| crystal | symmetry | system | functional | remark | result |
|---|---|---|---|---|---|
| monoclinic HfO₂ | - | Sc-vacancy pair (Sc_Hf–V_O), oxygen site having 3 hafnium neighbours, mean distance 2.08 Å, excess of spin-up over spin-down worth 0 μB at charge +1 and 1 μB at charge 0, charge 0 relaxed to a metastable form | HSE06 hybrid DFT | such energies were too low in their lab check | vertical emission energy for recombination of a conduction band electron with the defect in charge state +1 0.37 eV; vertical photoionisation energy for electron release from charge state 0 2.91 eV |
| InAs | No. 216 | constant hydrostatic P = −2 GPa, tension ∥ [100], other σij relaxed, σ and ε referenced to the state under P alone | r2SCAN meta-GGA | on a k-mesh that may miss the band edges | calculated Eg at 0% strain in tension 0.00 eV; calculated Eg at 1% strain in tension 0.00 eV; calculated Eg at 2.5% strain in tension 0.00 eV; calculated Eg at 5% strain in tension 0.00 eV; calculated Eg at 7.5% strain in tension 0.00 eV; calculated Eg at 10% strain in tension 0.00 eV |